Calculated properties

crystal & space group & case & theory & result \\
\hline
rhombohedral Ca3Sc4O8 & R-3m & - & DFT-r2SCAN & modulus of elasticity in shear 95 GPa; Young's modulus E 232 GPa \\
cubic Cu6Sn4Si6P12S & I-43m & - & DFT-r2SCAN & bulk elastic modulus 81 GPa \\
orthorhombic AgSi2SbAs2(010) surface & Cmc2_1 & - & r2SCAN+rVV10 & E_surf 0.61 J/m² \\
tetragonal Pd5CuZn3 & I4mm & - & DFT-PBEsol & intrinsic (phonon-limited) resistivity along the easy transport direction at 300 K 3.62 μΩ·cm; ρ_max/ρ_min over crystal directions 1.18; phonon-limited electrical resistivity at 77 K from the Ziman formula 0.67 μΩ·cm; phonon-limited temperature coefficient of resistivity α (300 K) 0.355 % per K; τ_Drude(300 K) 37.3 fs; plasma frequency (PBEsol) 5.87 eV \\
trigonal BaCu2SnTe2Se2 & P3_121 & - & r2SCAN+rVV10 & calculated bandgap 0.53 eV \\
orthorhombic Bi3Os2ReO11 & Pnnn & - & DFT-r2SCAN & D_calc 11.08 g/cm^3; energy relative to competing phases 41 meV per atom; E_coh per atom 4.97 eV atom⁻¹; DOS at the Fermi level 0.09 per eV per atom \\
tetragonal NaZn9Ga2 & I4_1/amd & - & DFT-r2SCAN & net magnetic moment μ 0.00 μB/atom \\
orthorhombic LiAlTiO4 & Pnma & - & r2SCANh & calculated lowest direct bandgap 4.23 eV; D_calc 3.79 g/cm^3; energy relative to competing phases 17 meV per atom \\
tetragonal Ni4Si & I4/m & - & anisotropic Eliashberg theory in r2SCAN & r2SCAN superconducting critical temperature from the anisotropic Eliashberg equations with any spin–orbit coupling (SOC) correction applied 0.0 K \\
cubic Ag3VTe4 & P-43m & - & r2SCAN+rVV10 & modulus of elasticity in shear 8 GPa; Young's modulus E 22 GPa \\
tetragonal Ba3La2Te10 & I4/mmm & - & rev-vdW-DF2 & D_calc 6.24 g/cm^3; energy relative to competing phases 61 meV per atom; DOS at the Fermi level 0.36 per eV per atom \\
CaAlTiN3 & P21 & (20-1) surface & DFT-r2SCAN & E_surf 1.74 J/m² \\